Calculated properties

## triclinic IrBiBa2O6 (P-1)
r²SCAN results
magnetization M: 0.00 μB per atom

## tetragonal Al2Ni3V (P4/mmm)
r²SCAN results
magnetization M: 0.00 μB per atom

## rhombohedral Sc7NiBr12 (R-3)
r2SCAN+rVV10 results
magnetization M: 0.05 μB per atom

## Ca2Ru2O7 (Fd-3m)
r²SCAN results
magnetization M: 0.00 μB per atom

## monoclinic ReCoCa2O6 (P21/c)
r2SCAN+U results
magnetization M: 0.20 μB per atom

## GdYO3 (Pnma)
r²SCAN results
magnetization M: 0.00 μB per atom

## monoclinic NpNa3I7 (Cm)
r2SCAN+rVV10 results
magnetization M: 0.00 μB per atom

## monoclinic V3Ag2TeS6 (Pm)
r²SCAN results
magnetization M: 0.00 μB per atom

## rhombohedral PuAg3Br8 (R-3m)
r2SCAN+rVV10 results
magnetization M: 0.25 μB per atom

## tetragonal CuSr2O2Br2 (I4/mmm)
r2SCAN+rVV10 results
magnetization M: 0.00 μB per atom

## hexagonal Nb3MnS6 (P6322)
r²SCAN results
magnetization M: 0.43 μB per atom

## orthorhombic Ti5La5O17 (Pnnm)
r²SCAN results
magnetization M: 0.01 μB per atom